Calculated properties

Task: estimate the HSE06 result for Ba2 Bi1 O6 Os1 (R-3) (remark: not the ground state).
Answer: average volume per atom 15.3 Å³/atom

Task: estimate the HSE06 result for Mo1 Ni1 Ta2 (P4/mmm).
Answer: mean density of states in a window of roughly ±0.2 eV centred on EF 0.620 states/eV per atom, ⟨vF⟩ 3.981 10⁵ m/s, Voigt–Reuss–Hill shear modulus 69.91 GPa, Young's modulus (Voigt–Reuss–Hill average) 190.4 GPa, elastic tensor component C11 378.9 GPa and elastic tensor component C12 189.8 GPa

Q: What does GW (G₀W₀@HSE06) give for Al3 As3 Ga1 Sb1 (R3m)?
A: The calculated lowest direct band-gap energy E_dir is 1.763 eV.

Q: What does PBEsol give for Fe8Co2GaSn (I4/mmm)?
A: The alloy formation enthalpy from the P4/mmm parent compounds Fe4CoGa and Fe4CoSn is 0.578 meV/atom, the Voigt-Reuss-Hill Poisson ratio ν_VRH is 0.299, the isotropic aggregate VP is 5.635 km/s, the polycrystalline transverse sound velocity is 3.016 km/s and the elastic Debye temperature θD is 441.5 K.

Q: What does HISS give for Au2 Mo1 Pt2 (P-3m1) (uniaxially strained by +1% along [1-100])?
A: The average volume per atom is 16.0 Å³/atom.

Task: estimate the PBEsol result for Ge1 Ta1 (Fm-3m).
Answer: average volume per atom 17.6 Å³/atom

Q: What does SCAN give for Au1 Co1 Hf1 Zn1 (F-43m) (remark: not the ground state)?
A: The average volume per atom is 15.4 Å³/atom.

Task: estimate the PBEsol result for Al5 As4 P1 (I-4m2).
Answer: ΔHf -0.46 eV/atom